Relaxed structures from a DFT study of an As vacancy near the interface of Al2O3 on cation-terminated In0.5Ga0.5As(001)

They can include metastable forms and reference structures, such as a clean host or a free molecule. Learned potentials proposed many of the starting structures, and made any amorphous part.

A periodic cell (Al116As95Ga56H4In56O196, charge -1), relaxed in HSE06:
523
Lattice="11.849 11.7451 0 -11.849 11.7451 0 0.4268 0.5867 31.418" pbc="T T T"
In -5.328 5.654 0.028
In -5.33 17.401 0.033
Ga -2.758 3.14 0.076
O -3.98 10.585 0.129
O 7.881 10.594 0.128
In -11.334 11.854 0.084
In 0.518 11.852 0.095
Ga -2.762 14.883 0.074
Ga 2.683 3.324 0.244
Ga 2.688 15.07 0.247
In -0.423 6.626 0.276
In -0.423 18.38 0.278
In -5.702 11.806 0.463
In 6.157 11.811 0.466
Ga -8.907 9.178 0.844
Ga -2.875 9.276 0.845
Ga 8.982 9.284 0.848
Ga 2.945 9.174 0.859
As 4.407 4.759 1.528
As 4.414 16.51 1.531
As -1.578 16.469 1.647
As -1.578 4.722 1.654
As -4.191 13.558 1.658
As 7.669 13.564 1.665
As -4.299 7.466 1.766
As 1.562 7.48 1.829
As -10.142 13.427 1.837
As 1.716 13.427 1.839
As -4.298 19.219 1.763
As 1.567 19.239 1.833
As -1.287 10.779 1.879
As 10.569 10.788 1.881
As -7.406 10.638 2.019
As 4.454 10.641 2.021
In 0.072 3.242 3.122
In -5.902 15.026 3.084
In 0.073 14.989 3.11
In 5.966 15.041 3.09
Ga 3.125 6.1 3.207
Ga -2.807 12.121 3.229
Ga 9.058 12.132 3.241
Ga 3.138 17.862 3.206
Ga -2.925 6.089 3.266
In -5.826 8.978 3.29
In 6.033 8.983 3.298
In 0.107 9.131 3.321
Ga -2.93 17.833 3.256
In 0.121 20.896 3.326
Ga -8.819 12.109 3.415
Ga 3.042 12.11 3.417
As 1.707 4.651 4.644
As -4.195 10.55 4.63
As 7.673 10.559 4.633
As 1.715 16.407 4.623
As -1.501 1.871 4.731
As -4.287 4.648 4.719
As -1.515 7.594 4.692
As 4.364 7.619 4.739
As -7.365 13.566 4.729
As -1.513 13.612 4.701
As 4.503 13.578 4.721
As -4.305 16.388 4.695
As -1.504 19.343 4.671
As -7.466 7.614 4.763
As -10.148 10.585 4.831
As 1.713 10.558 4.8
In 0.146 6.164 6.144
Ga 9.014 9.101 6.138
In -5.79 12.008 6.136
In 6.08 12.026 6.134
In 0.071 12.089 6.146
In 0.13 17.89 6.121
In 0.079 0.378 6.219
Ga 3.058 3.236 6.183
Ga -2.872 3.262 6.232
In -5.805 6.168 6.213
In 6.002 6.157 6.172
Ga -2.867 9.095 6.152
Ga -2.901 14.989 6.193
Ga 3.078 15.013 6.156
Ga -8.79 9.106 6.253
Ga 3.055 9.097 6.26
As 4.408 4.697 7.64
As 7.639 7.64 7.59
As -1.525 10.599 7.588
As 4.466 10.601 7.628
As 10.341 10.588 7.633
As -4.241 13.489 7.647
As 1.698 13.551 7.591
As -1.489 16.449 7.618
As 1.674 1.844 7.713
As -1.46 4.733 7.661
As -4.191 7.642 7.68
As 1.686 7.621 7.684
As -7.4 10.591 7.658
As 7.628 13.498 7.662
As 4.435 16.445 7.659
As 1.68 19.353 7.657
Ga 3.07 6.129 9.146
In -5.828 9.098 9.126
In 0.042 9.142 9.078
In 6.073 9.122 9.067
Ga -2.872 12.025 9.11
Ga -8.794 12.065 9.112
Ga 3.065 12.095 9.053
Ga 9.007 12.058 9.142
In -5.843 14.973 9.097
In 0.086 14.962 9.101
In 6.052 14.991 9.136
Ga -2.854 17.919 9.078
Ga 3.062 17.894 9.119
In 0.074 20.847 9.092
Ga -2.764 6.201 9.181
In 0.123 3.365 9.254
As 4.508 7.615 10.485
As 1.684 10.632 10.453
As -4.222 16.448 10.549
As -4.184 4.721 10.586
As -10.18 10.573 10.552
As -4.232 10.559 10.584
As 7.63 10.566 10.584
As -7.446 13.544 10.59
As -1.488 13.474 10.581
As 4.432 13.516 10.566
As 10.364 13.536 10.614
As 1.671 16.445 10.57
As 4.439 19.338 10.587
As -1.493 19.358 10.575
As -1.37 7.645 10.692
As 1.624 4.941 10.777
Ga 2.784 8.835 11.796
Ga 2.977 3.287 11.997
In 6.073 6.209 12.033
Ga -2.852 9.081 12.041
Ga 8.977 9.066 12.032
In 5.977 11.991 12.043
In -5.811 12.07 12.017
Ga -2.849 14.984 12.007
Ga 3.034 14.967 12.013
Ga 3.014 20.804 11.977
Ga -2.791 3.317 12.111
In -5.772 6.166 12.09
In 0.089 11.963 12.056
In 11.944 12.033 12.066
In 0.101 17.904 12.074
In 0.709 7.072 12.395
As 4.248 10.369 13.252
As -1.328 4.877 13.41
As -7.444 10.526 13.365
As 1.656 1.838 13.498
As 4.45 4.685 13.468
As -1.483 10.452 13.546
As 10.325 10.518 13.498
As -4.201 13.544 13.484
As 1.661 13.523 13.48
As 7.607 13.543 13.464
As -1.473 16.399 13.537
As 4.427 16.406 13.482
As -4.16 7.588 13.594
As -4.177 19.343 13.577
As 1.673 19.394 13.551
Ga 3.033 11.897 14.738
In -0.024 8.571 14.84
In 5.95 9.162 14.797
Ga -8.778 12.026 14.758
In -5.848 9.13 14.87
Ga -2.828 12.013 14.897
Ga 8.963 12.05 14.89
Ga 3.066 17.862 14.936
In -0.006 3.279 14.985
In -5.839 14.932 14.992
In 5.939 14.888 14.988
In -0.034 20.76 15.042
Ga -2.801 5.967 15.055
In 0.099 14.949 15.068
Ga -2.806 17.821 15.064
Ga 3.328 5.813 15.284
As 1.475 10.539 16.08
As -10.253 10.715 16.221
As 7.419 10.744 16.283
As -4.393 10.754 16.308
As -7.321 13.227 16.327
As 4.47 13.153 16.307
As 4.531 7.607 16.406
As 4.507 19.318 16.369
As -1.461 13.34 16.483
As 10.355 13.376 16.463
As 7.596 16.242 16.512
As -4.179 16.28 16.52
As 1.773 16.429 16.477
As 1.683 4.636 16.559
As -1.529 7.38 16.722
As -1.446 19.2 16.67
Ga 2.824 9.04 17.382
Ga 2.901 20.8 17.401
Ga -3.109 9.084 17.505
Ga 8.745 9.107 17.478
Ga 3.069 14.613 17.621
Ga -8.772 14.608 17.661
In -5.434 6.428 17.78
In -5.398 18.167 17.805
In 0.382 0.52 17.988
In 0.438 12.172 17.956
Ga -2.953 14.548 18.011
Ga 8.835 14.564 17.991
O 1.531 7.95 18.192
O 1.539 19.739 18.152
In 0.385 6.205 18.325
In -5.745 12.127 18.275
In 6.076 12.129 18.258
In 0.512 17.923 18.28
O 7.385 8.148 18.389
O -4.507 8.155 18.395
O 1.626 2.099 18.616
O 1.618 13.822 18.573
O -3.988 13.232 18.93
O 7.835 13.22 18.922
O 4.334 15.057 18.937
H -2.244 3.694 19.025
O -7.499 15.064 18.96
H -2.214 15.455 19.036
O -9.011 10.011 19.087
O 2.801 10.021 19.065
O -3.098 10.136 19.126
O 8.758 10.15 19.107
O 3.416 6.009 19.52
O 3.38 17.75 19.509
Al 1.371 8.966 19.598
O -7.487 12.444 19.595
O 4.356 12.432 19.599
Al 1.381 20.724 19.584
Al 7.229 9.287 19.749
O 5.731 10.23 19.663
O -6.106 10.254 19.687
O 0.733 16.346 19.743
O 0.733 4.622 19.772
Al 4.61 4.822 19.801
Al -4.628 9.284 19.761
Al 4.586 16.564 19.778
O -5.747 17.556 19.793
O 6.074 17.559 19.779
O -0.31 21.081 19.846
O -0.321 9.327 19.857
O -0.194 11.753 19.896
O 11.648 11.764 19.914
Al 1.174 2.958 20.086
Al -1.646 10.62 20.114
Al 10.206 10.622 20.113
Al -7.79 10.788 20.14
Al 4.046 10.773 20.123
Al 1.17 14.678 20.052
O -0.044 6.953 20.49
O -0.034 18.691 20.454
Al -7.44 13.983 20.582
Al 4.396 13.98 20.571
Al -3.804 13.212 20.748
Al 8.031 13.212 20.74
O -0.357 2.492 20.833
O -0.352 14.226 20.831
O 2.305 8.315 20.95
O -5.541 13.943 20.902
O 6.297 13.948 20.899
O 2.295 20.056 20.944
Al 3.132 6.804 20.992
Al 3.119 18.545 20.989
O 2.629 2.932 21.099
O -2.243 12.22 21.102
O 9.593 12.222 21.106
O 2.618 14.665 21.077
O -4.634 8.195 21.196
O 7.221 8.2 21.188
Al 0.484 17.241 21.223
Al 0.487 5.507 21.258
Al -5.63 6.695 21.343
Al -0.806 20.072 21.327
Al 6.231 6.701 21.357
Al -0.816 8.337 21.35
O -2.234 9.529 21.41
O -7.058 15.757 21.387
O 4.77 15.759 21.368
O -2.23 21.259 21.39
O -3.244 14.829 21.501
O 8.595 14.831 21.498
Al -0.386 12.553 21.581
Al 11.451 12.566 21.597
O -8.639 10.622 21.791
O 3.21 10.621 21.784
Al -1.528 3.275 21.949
O -4.463 11.929 21.927
O 7.373 11.93 21.924
Al -1.518 15.012 21.949
Al -5.102 15.422 21.908
Al 6.739 15.426 21.904
O 2.155 5.66 21.993
O 4.586 6.922 21.983
O 2.143 17.392 21.977
O 4.575 18.663 21.974
O -0.865 4.902 22.239
O -7.506 12.929 22.172
O 4.334 12.939 22.172
O -0.857 16.643 22.219
Al 3.101 4.08 22.44
O -10.578 12.667 22.379
O 1.272 12.663 22.377
Al 3.094 15.818 22.423
O -4.877 17.173 22.352
O 6.956 17.176 22.351
O -1.929 7.386 22.476
Al -3.331 8.543 22.491
O 0.374 9.035 22.529
Al 2.19 9.247 22.464
O -1.92 19.123 22.463
Al -3.32 20.284 22.481
O 0.37 20.777 22.521
Al 2.185 20.989 22.458
Al -5.825 12.829 22.61
Al 6.014 12.834 22.607
Al -2.823 11.481 22.794
Al 9.014 11.489 22.794
Al -8.951 12.11 22.812
Al 2.898 12.107 22.81
O -0.939 11.427 22.991
O 10.901 11.425 22.993
O -0.817 2.334 23.271
O -0.81 14.09 23.283
O -5.281 14.43 23.354
O 6.558 14.434 23.353
Al -1.543 6.025 23.493
Al -1.527 17.761 23.477
O 1.633 3.745 23.607
O 2.918 8.1 23.626
O 8.585 9.951 23.647
O 1.64 15.482 23.605
O 2.914 19.839 23.619
O 4.186 4.758 23.696
O -3.264 9.955 23.658
O 4.183 16.498 23.686
Al 1.051 2.061 23.777
Al 3.834 6.56 23.792
O -4.219 7.685 23.837
Al -0.006 10.221 23.805
Al 1.048 13.802 23.776
Al 3.838 18.302 23.787
O -4.216 19.424 23.826
Al -0.013 21.959 23.799
Al -4.549 5.984 24.037
O -2.954 12.885 23.953
O 8.884 12.889 23.953
Al -4.513 17.719 24.031
O 1.825 10.324 24.058
O 1.818 22.066 24.054
O -2.875 5.179 24.246
O -2.853 16.914 24.242
O -0.071 6.356 24.442
O -5.631 12.202 24.379
O 6.209 12.203 24.378
O -9.024 13.03 24.352
O 2.823 13.019 24.354
O -0.067 18.095 24.44
Al -4.46 13.507 24.582
Al 7.378 13.511 24.583
Al 1.21 5.105 24.724
O 5.291 6.806 24.745
Al 1.217 16.844 24.719
O 5.303 18.558 24.726
Al -1.51 13.44 24.924
Al 10.335 13.439 24.919
Al -3.643 8.943 25.089
Al 8.205 8.94 25.083
Al 2.43 8.973 25.087
Al 2.427 20.713 25.079
O 0.266 1.458 25.232
O 2.653 5.94 25.245
O -0.792 9.566 25.232
O 0.269 13.196 25.235
Al -6.783 16.44 25.245
Al 5.055 16.408 25.237
O -5.018 16.543 25.244
O 6.816 16.534 25.241
O 2.658 17.683 25.24
O -0.795 21.304 25.229
O -5.465 9.555 25.397
O 6.384 9.55 25.392
O -2.343 7.574 25.55
O -2.348 19.316 25.55
Al -3.295 4.149 25.722
Al -0.421 7.772 25.701
Al -3.285 15.892 25.727
Al -0.421 19.512 25.697
O -1.588 3.371 25.807
O -1.582 15.114 25.817
Al -6.424 8.164 25.882
Al 5.422 8.164 25.889
Al -5.729 11.238 25.867
Al 6.118 11.234 25.864
Al -8.123 13.231 25.874
Al 3.721 13.214 25.876
O -3.974 14.264 26.034
O 7.869 14.264 26.037
O -7.208 14.806 25.965
O 4.637 14.787 25.964
O 1.272 8.317 26.207
O 3.753 8.761 26.209
O 1.272 20.057 26.201
O 3.753 20.503 26.199
O 1.057 4.313 26.309
O -2.068 12.259 26.302
O 9.78 12.257 26.295
O 1.062 16.055 26.308
O -7.229 11.841 26.54
O 4.617 11.827 26.543
O -3.224 9.711 26.678
O 8.623 9.71 26.673
Al -1.531 10.516 26.689
Al 10.317 10.515 26.684
Al 0.773 1.058 26.831
Al 0.773 12.799 26.835
O 4.545 5.385 26.908
O 4.546 17.117 26.898
Al 2.639 5.117 27.01
Al 2.641 16.859 27.011
Al -0.399 3.671 27.101
O -0.689 6.577 27.056
Al -2.453 6.667 27.054
O -5.259 7.481 27.078
O 6.587 7.489 27.088
O 0.281 11.183 27.062
O -9.424 13.245 27.115
O 2.425 13.237 27.119
Al -0.39 15.415 27.105
O -0.689 18.322 27.056
Al -2.453 18.413 27.057
O 0.281 22.93 27.054
O -4.862 12.063 27.223
O 6.986 12.061 27.219
O -3.129 5.071 27.254
O -3.128 16.818 27.258
Al -3.362 13.061 27.389
Al 8.487 13.057 27.384
Al 2.63 8.104 27.591
Al 2.63 19.846 27.582
Al -6.985 15.436 27.733
Al 4.866 15.425 27.731
O -0.263 2.071 27.875
O -0.26 13.815 27.881
O 1.943 6.465 27.977
Al -4.193 8.86 28.021
Al 7.655 8.862 28.02
O 1.944 18.208 27.974
Al 5.607 6.358 28.134
Al 5.61 18.095 28.123
O 3.115 3.825 28.203
O -0.997 9.466 28.202
O 3.118 15.565 28.203
O -0.998 21.214 28.199
Al 0.285 6.217 28.448
O 4.186 7.582 28.412
O -5.763 9.714 28.434
O 6.084 9.725 28.438
Al -6.403 12.146 28.354
Al 5.447 12.133 28.357
Al 0.286 17.964 28.449
O 4.188 19.32 28.399
O -2.966 7.487 28.462
O -6.917 13.868 28.471
O 4.933 13.858 28.471
O 8.72 14.45 28.519
O -3.147 14.452 28.523
O -5.596 16.398 28.488
O 6.257 16.388 28.48
O -2.964 19.235 28.463
Al 0.406 10.406 28.604
Al 0.406 22.156 28.598
O -0.071 4.505 28.69
O 1.999 9.534 28.682
Al -8.746 13.716 28.749
Al -3.86 16.006 28.727
Al 7.994 16.001 28.723
O -0.064 16.25 28.693
O 2 21.281 28.671
Al 3.105 13.709 28.753
O -2.572 12.11 28.865
O 9.274 12.105 28.856
O -8.107 11.919 29.133
O 3.742 11.914 29.139
Al -1.175 13.101 29.258
Al 10.664 13.109 29.251
Al -1.837 8.494 29.449
Al -6.63 8.575 29.417
Al 5.221 8.584 29.425
Al -1.836 20.244 29.448
O -3.376 9.542 29.488
O 8.471 9.542 29.489
O -0.38 7.205 29.678
Al -8.789 10.489 29.746
O -0.025 11.745 29.734
O -0.377 18.954 29.678
O -0.03 23.495 29.725
O -5.654 7.124 29.75
O 6.198 7.133 29.758
Al 3.058 10.487 29.76
Al -3.755 11.19 29.784
Al 8.096 11.191 29.784
O -5.316 12.046 29.838
O 6.537 12.049 29.841
O 1.74 2.133 29.912
O 1.743 13.876 29.917
Al 0.661 3.54 30.023
Al 0.665 15.284 30.027
O -3.533 4.773 30.442
O -3.534 16.523 30.445
O -0.942 2.678 30.552
O -7.642 9.393 30.571
O 4.21 9.395 30.583
O -0.94 14.422 30.554
H -7.699 15.007 30.689
H 4.159 15.014 30.692
O 1.509 4.647 31.072
O 1.513 16.391 31.076
O -1.399 8.806 31.176
O -9.671 10.79 31.234
O 2.181 10.787 31.249
O -1.394 20.56 31.174
